When O_C-Ti_Si in 4H-silicon carbide (space group #186) (4H polytype, charge +1, spin 1/2, on the hexagonal site of C and the quasi-cubic site of Si, about Cs symmetry, nucleus: Si with 4 C at 1.83 to 1.91 Å, 3.11 Å from the atom with the most spin, mean of 2 alike) is calculated with DD-PBE0 on HSE06 geometries (remark: the isotropic part lacks core polarization), the isotropic ²⁹Si hyperfine coupling a is -26.4 MHz and the axial ²⁹Si hyperfine coupling b (A∥ = a + 2b) is -1.27 MHz. We ran DD-PBE0 on HSE06 geometries on a defect pair of Au on a lattice site and vanadium at an interstitial site in diamond cubic silicon (charge +1, spin 1/2, about C2v symmetry, nucleus: Si with 4 Si at 2.36 to 2.37 Å, 7.07 Å from the atom with the most spin, mean of 2 alike) (remark: the ground state is unsure; may be spin-contaminated; the isotropic part lacks core polarization) and found that its isotropic ²⁹Si hyperfine coupling a is 23.0 MHz and its axial ²⁹Si hyperfine coupling b (A∥ = a + 2b) is 4.21 MHz.